DFT results

Within r²SCAN, Y2ScAg6 (C2/m) (remark: elastically unstable) is found to have a single-crystal elastic constant C44 of -3.2 GPa, a single-crystal elastic constant C55 of 39.4 GPa, a single-crystal elastic constant C66 of 6.1 GPa, a single-crystal elastic constant C15 of -2.7 GPa, a single-crystal elastic constant C25 of 8.5 GPa and a single-crystal elastic constant C35 of -1.2 GPa.

Within r2SCAN+U, monoclinic Bi2 Cu1 O12 Se4 (P2_1/c, #14) is found to have an average Bader charge of Bi of 2.10 e, an average Bader charge of Cu of 1.28 e, an average Bader charge of Se of 2.06 e and an average Bader charge of O of -1.14 e.